Crystal; Symmetry; System; Method; Lattice constant a [Å]; Lattice constant c [Å]; Density [g/cm³]; Mean distance to the nearest neighbour [Å]; Shortest distance from Ga to its first shell of neighbours [Å]; Longest distance from Ga to its first shell of neighbours [Å]
Ru2RhNi2Ga5; R-3m; +1% uniaxial strain along [0001]; r2SCAN; 4.165; 25.98; 9.841; 2.525; 2.499; 3.000